| crystal | space group | case | functional | remark | result |
|---|---|---|---|---|---|
| the gas-phase protolysis ScBr3 + HCOOH → Sc(HCOO)Br2 + HBr | - | - | ωB97M-V//ωB97X-D3(BJ) | this method missed its lab check on activation energies; the saddle lies below the separated products | activation enthalpy at 298 K (from separated reactants, singlet path) -63.0 kJ/mol |
| iridium (Ir) | #225 | substrate-free layer, 3.11 nm thick, parallel to the (111) plane, 14-atomic-layer slab, ordered O adsorption on the top side at a coverage of 7.8 × 10¹⁴ atoms/cm², conduction along [1-21] at 300 K | DFT-r2SCAN | not checked against measurements | ballistic conductance per width (Fermi level shifted by -0.2 eV) 58.8 G₀/nm; ballistic conductance per width (Fermi level shifted by -0.1 eV) 59.3 G₀/nm; ballistic conductance per width (Fermi level shifted by +0.1 eV) 58.5 G₀/nm; ballistic conductance per width (Fermi level shifted by +0.2 eV) 58.5 G₀/nm |
| perovskite-type CaHfO3 | - | (111) epitaxial film at a biaxial misfit strain of +2%, P21/c phase | r2SCAN+rVV10 | not checked against measurements | effective coordination number of Hf 6; largest displacement of Hf from its ideal site 0.00 Å; largest displacement of O from its ideal site 0.61 Å |
| CH3O adsorbed on the Al/Ni-terminated NiAl(110) surface | - | - | optB88-vdW//rev-vdW-DF2 | the same calculation in rev-vdW-DF2 missed its lab check | formation energy (against CH4(g), H2O(g) and H2(g)) 0.08 eV |